- Cu(111) surface, no adsorbates or surface termination groups, reaction Pt(MeCp)Me3 → Pt(MeCp)Me2* + Me* (dissociative adsorption), 0.88 nm² cell: r2SCAN+rVV10 (remark: crowded by its periodic images) zero-point energy correction to the activation energy from the adsorbed state -0.05 eV, zero-point correction to ETS, with the separated reactants as the zero of energy -0.10 eV
- clean Ge(001)-(2×1), reaction SiH2Cl2(g) → SiHCl2* + H* (dissociative adsorption; SiHCl2 goes to the B atom and H to the Ge atom) at the two atoms of one dimer (bare Ge and bare B), 2.56 nm² cell: transition-state theory on rev-vdW-DF2//r2SCAN+rVV10 (remark: r2SCAN+rVV10 missed its lab check on barriers; a higher saddle may lie on the way; one fragment hasn't reached its own site; the saddle covers only a later part of the step) log10(rate/s⁻¹) per free site from the gas at 1 Torr, 300 °C 4.0, log10(rate/s⁻¹) per free site from the gas at 1 Torr, 400 °C 3.6, log10(rate/s⁻¹) per free site from the gas at 1 Torr, 500 °C 3.4, decadic logarithm of the kinetic constant in 1/s from the starting configuration of the reaction path at 300 °C 9.9, decadic logarithm of the kinetic constant in 1/s from the starting configuration of the reaction path at 400 °C 10.3, decadic logarithm of the kinetic constant in 1/s from the starting configuration of the reaction path at 500 °C 10.7
- gas-phase dissociation YCl2(NEtMe) → YCl(NEtMe) + Cl: CCSD(T)//ωB97X-D3(BJ) (remark: not checked against measurements) bond dissociation energy at 0 K 5.35 eV
- zinc-blende GaAs in F-43m, Cu on Ga's site next to Te on As's site, charge -1, atom: As with 1 Cu at 2.34 Å and 3 Ga at 2.42 Å, 2.3 Å from the defect: r²SCAN ground-state Bader charge of As -0.60 e, defect-induced change in the Bader charge on arsenic 0.07 e
- amorphous multicomponent oxide with In, Ga and Zn cations in a mole ratio of 1:2:1, Ga atom (bonded to 4 O at 1.82 to 1.86 Å), defect-free, quenched sample 7: LAK on r2SCAN geometries (remark: such values missed their lab check; a learned potential made the glass) ⁷¹Ga quadrupole coupling C_Q (eQV_zz/h) 11.7 MHz
- In monomer on W(110): PBEsol (remark: the same calculation in r2SCAN+rVV10 missed its lab check on metal adatoms) ΔE_ads from the free atom (negative = exothermic) -3.367 eV
- amorphous multicomponent oxide with In, Ga and Zn cations in a mole ratio of 3:1:2, In atom (bonded to 6 O; 3.96 Å from the defect) at interstitial H (charge -1; as a hydroxyl; nearest metals Ga at 2.4 Å, Ga at 2.5 Å, In at 2.6 Å, In at 2.7 Å and Zn at 3.2 Å): r²SCAN (remark: not checked against measurements; a learned potential made the glass; it may ionize in a larger cell; metals trap two of the electrons, and in HSE06 such forms are almost never as stable as charge +1; without the cell's charged background, about 0.2 eV higher per unit of positive charge; with the core hole its sign may differ) initial-state In 1s core-level shift (CLS) from the mean In binding energy in the defect-free film 0.12 eV, change in the atom's initial-state In 1s binding energy on introducing the defect 0.00 eV
- Pt/ZrN(100) (single adatom, bare surface): r2SCAN+rVV10 (remark: this method missed its lab check on barriers; the program warned about an electronic state) ΔE_hop, easy direction 0.259 eV
- the reaction cyclo[C(CH2CH3)(SiI3)CHCHCHCH]* → (EtCp)* + SiI3* on Ni/Si-terminated NiSi(010) (axes b < a < c): harmonic transition-state theory on optB88-vdW//rev-vdW-DF2 (remark: the same calculation in rev-vdW-DF2 missed its lab check on barriers; an adsorbate has partly split; the surface itself rearranges) log10 of the reverse reaction rate per site in s⁻¹ at unit coverages and 300 °C -5.9
- pristine (101) facet of anatase TiO2, reaction Ti(tfac)* + Htfac(g) → Ti(tfac)2* + H* (on O) (tfac = trifluoroacetylacetonate) at a top Ti atom (originally bonded to 5 O), 1.55 nm² cell: rev-vdW-DF2//r2SCAN+rVV10 (remark: not checked against measurements; a state may be metastable; the last uptake includes an O atom's return to its site) reaction energy of ligand uptake -0.85 eV
- germanium (100)-(2×1) surface, dimer dangling bonds each saturated by one H, reaction Ge-H* + AlCl3 → Ge-Cl* + AlHCl2 (ligand's swap with surface hydrogen), 1.28 nm² cell: r2SCAN+rVV10 TS distance between the Ge and Cl atoms that become bonded 2.70 Å, TS distance between the Al and H atoms that become bonded 1.64 Å, TS bond length of the Ge–H bond that is cleaved 1.99 Å, TS bond length of the Al–Cl bond that is cleaved 2.19 Å, lower bound on the imaginary frequency of the transition state 143 1/cm
- the reaction Ir(acac)(CO)2* → Ir(CH3C(O)CC(CH3)O)(CO)2* + H* on Ir(211) precovered with 2.2 B per nm², 1.82 nm² cell, acac: acetylacetonate: r2SCAN+rVV10//rev-vdW-DF2 (remark: the same calculation in rev-vdW-DF2 missed its lab check on clean surfaces' barriers; it binds differently on the clean surface) ΔETS relative to the clean surface (gas-phase reference for both) 0.86 eV
- one Cd atom on freestanding single-layer graphene hosting a DV(555-777) defect: RPBE on r2SCAN+rVV10 geometries (remark: not checked against measurements) penetration barrier through the sheet from the landing site 7.70 eV
- ordered Mg0.75Cd0.25Te in P-43m, No. 215, In dopant on a Mg site (In_Mg), an ordered alloy: r2SCAN+rVV10 number of singly occupied orbitals in the +1 charge state 0.0, number of singly occupied orbitals in the 0 charge state 1, number of singly occupied orbitals in the -1 charge state 0.0
- Ga-Zn-O in the amorphous phase (Ga:Zn at. ratio 1:2), O atom (bonded to 2 Ga and 1 Zn; 2.87 Å from the defect) at an O vacancy holding one H (charge -1; as H on metal; the missing O was bonded to 1 Ga and 3 Zn; nearest metals Ga at 1.8 Å, Zn at 2.1 Å, Zn at 2.2 Å, Zn at 2.8 Å and Zn at 3.2 Å): HSE06 on r2SCAN geometries (remark: such values missed their lab check; a learned potential made the glass; metals trap two of the electrons, and in HSE06 such forms are almost never as stable as charge +1) NQCC C_Q for ¹⁷O -4.35 MHz
- amorphous-phase SiO2, θ(F) = 4.1 nm⁻², etch step (*O)2SiF2 + CF3(g) → (*O)SiF2• + *OCF3 (CF3• breaking the Si-O back bond, from the O side; once the site has reacted with 1 HF), at a site where one Si atom starts bonded to F at 1.56, F at 1.57, O at 1.60, O at 1.60 Å, 1.45 nm² cell: r2SCAN+rVV10 (remark: this method missed its lab check on barriers; a structure isn't fully relaxed; one patch of a glass that a learned potential made; one site of one small amorphous model; semilocal DFT tends to lower or remove radicals' barriers; the surface is metastable, as it has a lower form) saddle-point energy relative to the separated reactants 3.20 eV